Calculations on the reaction O-H* + Ru(tmm)(CO)3 → O-Ru(CO)3(tmm·H)* (Ru(tmm)(CO)3 = tricarbonyl(trimethylenemethane)ruthenium) at a full inhibitor layer of butanoic acid (bound by nPrCOOH + OH* → C4H7O2* + H2O; 0.7 per nm²) on methylated amorphous SiO2 with 2.8 Si-CH3/nm² and 1.4 OH/nm² (model of SiOCH) (simulation cell cross-section 1.45 nm²) with r²SCAN+rVV10 (remark: one patch of a glass that a learned potential made; the slab may have a lower form) yield an interatomic distance between the reacting hydrogen and carbon atoms at the transition state of 1.54 Å, an interatomic distance between the reacting ruthenium and oxygen atoms at the transition state of 2.37 Å, an interatomic distance between the reacting oxygen and hydrogen atoms at the transition state of 1.14 Å and an interatomic distance between the reacting ruthenium and carbon atoms at the transition state of 3.25 Å.